{"compound": "orthorhombic Gd2TiO5", "system": "temperature: 300", "method": "HSE06", "four-phonon scattering rate normalized to the total rate for heat-carrying phonons at 300 K (BTE at the HSE06 level) [%]": 3.5, "HSE06 BTE mean free path Λ50 at 50% thermal conductivity accumulation at 300 K [nm]": 67.6}
{"compound": "MgZnSeS", "space_group": "P3m1", "method": "the Bethe-Salpeter equation for an X-ray absorption spectrum (on r2SCAN's bands)", "BSE absorption cross-section at the first S K-edge peak [Mb]": 0.29}